Calculated properties

orthorhombic Cu2In3Ga3P4S4 (space group I222) was studied in HSE06 (remark: doubtful: it includes the strain energy of another functional's geometry), where its formation energy referenced to the P-4m2 phases of CuIn3P2S2 and CuGa3P2S2 equals 7.328 meV atom⁻¹.